We ran r²SCAN ΔSCF on r²SCAN+rVV10 geometries on an N atom (in C2H6N; bonded to 2 C, and to Ti of the surface) of the adsorbed product of the step HfCp(NMe2)3 → Hf(C5H5)(NMe2)2* + NMe2* on bare TiN(100) (coverage 0.86 per nm²) (remark: not checked against measurements; the program warned about the relaxation's electronic state; the product may have lower forms) and found that its initial-state part of the N 1s shift (relative to N bonded to 2 C and Hf in gaseous HfCp(NMe2)3, after adding the adsorbate-free surface's work function) is -0.31 eV.
When an N atom (in C10H31N5Ta, which has no bond to the surface; bonded to H, 2 C and Ta) of reacted Ta(NMe2)5 (turned into C10H31N5Ta (with H from the slab, with no bond to the surface)) on Ru(0001) with 1 ML of H in fcc sites (surface concentration Γ = 0.99 nm⁻²) is calculated with r²SCAN ΔSCF on r²SCAN+rVV10 geometries (remark: not checked against measurements; other products may be lower), the initial-state part of the N 1s shift (relative to N bonded to 2 C and Ta in gaseous Ta(NMe2)5, the mean over its unlike such atoms, after adding the adsorbate-free surface's work function) is 3.93 eV.
We ran r²SCAN ΔSCF on tin on a lattice site complexed with nitrogen on a lattice site (Sn_Si–N_Si) in diamond cubic silicon (Fd-3m) (charge +1, atom: N with 3 Si at 1.96 Å and 1 Sn at 2.41 Å, part of the defect) (remark: such values missed their lab check; one k-point can split like atoms by about 0.3 eV) and found that its initial-state part of the N 1s shift (relative to N on Si's site at charge -1) is 2.08 eV.
When an N atom (in F2N; bonded to 2 F, and to Ge of the surface) of reacted NF3 (split into F2N (on Ge) and F (on Si)) on Si0.5Ge0.5(100)-(2×1), with one H on each dimer atom (coverage 0.82 per nm²) is calculated with r²SCAN ΔSCF on r²SCAN+rVV10 geometries (remark: not checked against measurements; one random arrangement of the alloy; other products may be lower), the initial-state part of the N 1s shift (relative to N bonded to 3 F in gaseous NF3) is -4.27 eV.